DFT results

Within r2SCAN meta-GGA, L12 TaCo3 [Pm-3m] (under uniaxial strain of -3% in the [111] direction) (remark: doubtful) is found to have a strain energy Es of 16.12 meV/atom.

monoclinic C2H6Cd [P2_1/c] (constrained to the C2H6Zn lattice) was studied in r2SCAN+D3(BJ), where its ⟨dNN⟩ equals 1.205 Å and its average nearest-neighbor distance at the 2-coordinate Cd site equals 2.124 Å.

rhombohedral Ta8Co3NiAl12 [R-3m] (at 7.5 GPa) was studied in r2SCAN meta-GGA, where its N(E) within ~0.4 eV of EF equals 0.674 states/eV per atom.

Within HSE06 hybrid DFT, monoclinic V10Ru [C2/m] ((001) in-plane biaxial strain of +2%) is found to have a calculated bandgap energy of 0.00 eV.